[r2SCAN molecular dynamics] initially bare monoclinic HfO2(-111), then modified (added HBr: 10.7 per nm²), recoil ejection of H3O from the surface, kick along the outward normal to the group H3O as a whole, which has no covalent bonds to the surface and whose O lies 1.57 Å below the highest atom, 1.31 nm² cell at 0 K, one trajectory after a recoil of 6.125 eV: magnetic moment within the H3O's atomic spheres (at 6.71 fs) = 0.00 μB, magnetic moment within the H3O's atomic spheres (at 13.71 fs) = 0.00 μB, magnetic moment within the H3O's atomic spheres (at 20.67 fs) = 0.00 μB, magnetic moment within the H3O's atomic spheres (at 27.59 fs) = 0.00 μB, magnetic moment within the H3O's atomic spheres (at 34.38 fs) = 0.00 μB, magnetic moment within the H3O's atomic spheres (at 42.41 fs) = 0.00 μB